DFT results

Crystal, System, Method, Result
Si(110) surface with its remaining dangling bonds terminated by H, "reaction SiCl2(g) → SiCl2* (addition to dangling bonds; the Si atom bridges the two sites) at two bonded surface atoms (bare Ge and bare Ge), surface cell area 1.25 nm²", r²SCAN+rVV10, newly formed Si-Ge bond length in the product (shorter of two) 2.36 angstrom; newly formed Si-Ge bond length in the product (longer of two) 2.37 angstrom
clean Ge(111)-2×2 with adatoms, "reaction SiH2Cl2(g) → SiH2Cl* + Cl* (dissociative adsorption; SiH2Cl goes to the Ge rest atom and Cl to the Ge adatom) at an adatom and the nearest rest atom (bare Ge and bare Ge), 1.66 nm² cell", r²SCAN+rVV10, "r(Si-Ge), bond formed, in the product geometry 2.38 angstrom; r(Cl-Ge), bond formed, in the product geometry 2.20 angstrom"